Calculated properties

crystal; case; method; remark; log10 of the uptake selectivity for Mo(110) over SiO2 (ratio of rates) at 150 °C; log10 of the uptake selectivity for Mo(110) over SiO2 (ratio of rates) at 250 °C; log10 of the uptake selectivity for Mo(110) over SiO2 (ratio of rates) at 350 °C
bare Mo(110) vs. a-SiO2 (4.1 OH/nm²); "initial uptake of Mo(CO)6 after the inhibitor 1-hexyne (100 Pa; a full layer wherever it stays), partial pressure of the precursor: 10 Pa"; transition-state theory on rev-vdW-DF2//r2SCAN+rVV10 (no better than guessing on published processes); "this method missed its lab check on sticking probabilities; first steps on ideal surfaces, not a film's selectivity; one patch of a glass that a learned potential made; the slab has a lower form; this approach missed its lab check on selectivity; uptake on Mo(110) may be too low"; -62.4; -51.1; -43.4